Calculated properties

Calculations on electrons in CuC4ONH7Cl [C2/m] with r2SCAN + SOC yield a Seebeck coefficient (1e+18 cm⁻³ doping, 600 K) of -742 μV K⁻¹, a Seebeck coefficient (1e+19 cm⁻³ doping, 600 K) of -543 μV K⁻¹, a Seebeck coefficient (1e+20 cm⁻³ doping, 600 K) of -345 μV K⁻¹ and a Seebeck coefficient (1e+21 cm⁻³ doping, 600 K) of -147 μV K⁻¹. With r2SCAN, we obtain for orthorhombic Au3In [Pmmn] a mean on-site interatomic force constant (IFC) for Au of 63 N/m and a mean on-site interatomic force constant (IFC) for In of 78 N/m. With HSE06 + SOC, we obtain for electron transport in monoclinic MgAlO(PO4) [P2_1/c] a Seebeck coefficient (1e+18 cm⁻³ doping, 600 K) of -490 μV K⁻¹, a Seebeck coefficient (1e+19 cm⁻³ doping, 600 K) of -294 μV K⁻¹ and a Seebeck coefficient (1e+20 cm⁻³ doping, 600 K) of -122 μV K⁻¹. Calculations on trigonal Ge2Te3 [P-31m] with r2SCAN+rVV10 yield an atomic volume of 29 A^3/atom. With r2SCAN, we obtain for cubic Co5PtS8 [F-43m] (evaluated at temperature T = 600 K) a median heat-carrier MFP of 36 nm, a median phonon group velocity (heat-carrying modes) of 2.6 km/s and a median heat-carrier lifetime of 11 ps. Calculations on electron transport in trigonal AgTaF6 [P-31c] with r2SCAN + SOC (remark: The electrons are so heavy that they may hop rather than move in bands, which the calculation assumes) yield a Seebeck coefficient (1e+18 cm⁻³ doping, 300 K) of -740 μV K⁻¹, a Seebeck coefficient (1e+19 cm⁻³ doping, 300 K) of -542 μV K⁻¹, a Seebeck coefficient (1e+20 cm⁻³ doping, 300 K) of -344 μV K⁻¹ and a Seebeck coefficient (1e+21 cm⁻³ doping, 300 K) of -149 μV K⁻¹. Calculations on MgInCrO4 [P4122] with r2SCAN+U and HSE06 yield a vibrational frequency with the highest IR intensity of 436 1/cm, a band strength A of the most intense IR absorption of 817 km/mol, a total IR intensity of 4641 km/mol and a highest polar LO phonon frequency of 727 1/cm. Calculations on monoclinic ScAs3O9 [Cc] with r2SCAN yield a clamped-ion dielectric permittivity ε(∞) of 3.01, an ionic dielectric constant ε_ion of 4.61, a n of 1.74, a linear birefringence of 0.030, a reflectance in the transparent region below the gap of 0.072 and an αe of 18.4 Å³ per formula unit.